Within DD-RSH-CAM, interstitial Ar in cubic La2O3 (space group Ia-3) (remark: the carriers may be the host's own; a lower state may be missing; r2SCAN misplaces the host's 4f levels; the host's gap may be too wide; this method missed its lab check) is found to have a (−/0) thermodynamic transition level above the valence band edge of 5.45 eV and a (−/0) thermodynamic transition level below the conduction band edge of 0.76 eV.
the reaction Ru(PhEt)(chd)* → Ru(chd)* + PhEt* on Ru(0001) precovered with 3.8 NH per nm² (1.59 nm² cell, PhEt: ethylbenzene, chd: 1,3-cyclohexadiene) was studied in harmonic transition-state theory on r2SCAN+rVV10//rev-vdW-DF2 (remark: the same calculation in rev-vdW-DF2 missed its lab check on clean surfaces' barriers; any barrier to entering the layer is left out; may be too fast, as any rise to the separated fragments isn't counted), where its log10 of the unblocked reaction probability per gas-surface encounter at 300 °C (no blocking by the layer) equals -0.3.
the transition state for diffusion of H into the ferromagnetic Ni(111) surface (the most weakly bound atom of an adsorbed layer of 10.5 H atoms/nm² (5 per cell), with the others left on the surface, between its most stable site up to 2.15 Å deep and that 2.15 to 4.3 Å deep) was studied in rev-vdW-DF2, where its height of the hydrogen atom over the uppermost atoms of the pristine surface equals -1.92 Å, its closest hydrogen–nickel contact distance equals 1.54 Å, its distance from H to its nearest H neighbor in the adlayer equals 3.24 Å, its Bader charge on H equals -0.19 e and its net change in the slab magnetic moment equals -2.6 μB.
Within DFT-r2SCAN, vacancy-mediated migration of Cd in AlMo₃ (space group #223) (Mo-site substitutional–vacancy pair, vacancy also on the Mo site) is found to have a Bader atomic charge of cadmium in the transition-state configuration of -0.49 e, a m_Cd at the TS of 0 μB, a relaxation volume ΔV_rel at the transition state of 4.3 Å^3, a shortest Cd–Mo separation in the transition-state geometry of 2.65 Å and a shortest Cd–Al separation in the transition-state geometry of 2.69 Å.
Within HSE06 ΔSCF, a Si atom (bonded to 1 O at 1.65 Å, 2 N at 1.75 to 1.80 Å and 1 Si at 2.48 Å; 1.4 Å from the defect's centre; 3.8 Å into the amorphous Si4O5N2 from the interface) at an O vacancy (charge 0; 4.2 Å into the amorphous Si4O5N2 from the interface) in a stack of Si₄O₅N₂ on (001)-oriented Si (remark: atoms' shifts narrowly missed their lab check; one small model of the interface; the frozen core made Si's shifts 12% too large in test molecules; includes this model's interface dipole) is found to have a Si 2p BE shift (zero at the mean line inside defect-free Si) of 3.18 eV.
Within HSE06 on r2SCAN geometries, a Ga atom (bonded to 4 O; 3.98 Å from the defect) at interstitial H (charge +1; as a hydroxyl; nearest metals Zn at 2.4 Å, Ga at 2.6 Å, In at 2.7 Å, Ga at 2.9 Å and Ga at 3.3 Å) in amorphous In-Ga-Zn-O (In:Ga:Zn = 1:4:1) (remark: such values missed their lab check; a learned potential made the glass) is found to have a ⁷¹Ga quadrupolar coupling constant C_Q of -12.9 MHz.
Within PBEsol on rescaled r2SCAN geometries, S bound to the Co vacancy in cobalt monosilicide (CoSi) (space group #198) (S adjacent to 3 Co and 5 Si) (remark: not checked against measurements; the small cell strains the interstitial, raising its energy) is found to have an E_b of interstitial S to the vacancy (no ZPE, E_b > 0 for attraction) of 3.39 eV and a vacancy trap binding energy for the sulfur interstitial (attraction positive, r2SCAN ZPVE included) of 3.42 eV.
SiMe3Cl adsorbed on bare zinc-blende ZnS(110) (coverage 0.82 per nm², intact) was studied in r2SCAN+rVV10 (remark: this method missed its lab check), where its adsorption energy E_ads (negative = exothermic) equals -0.69 eV.